Simulation summary

1. tetragonal Mo₂B(211) surface (I4/mcm): r²SCAN surface energy 3.08 J/m2
2. GaAlSi₂As₂(112̄2) surface (P6₃mc): r2SCAN+rVV10 (remark: may be polar) surface energy 1.28 J/m2
3. CaHf₃Pt₃CuSn₃Sb(101̄7) surface (R3m): r²SCAN (remark: may be polar) surface energy 1.57 J/m2
4. antifluorite Mg₂Si(111) surface: r²SCAN surface energy 0.67 J/m2
5. Sc₃Os₃Ge₂Si(112̄1) surface (P6̄2m): r²SCAN surface energy 2.12 J/m2
6. Zn₂I₅Cl(112̄) surface (C2/c): r²SCAN surface energy 0.10 J/m2
7. (O2)NbF6 (Immm), (121) surface: r2SCAN+rVV10 (remark: perhaps lowered by a distortion) surface energy 0.11 J/m2
8. GaAl₃As₄(001) surface (P4̄m2): r²SCAN surface energy 0.96 J/m2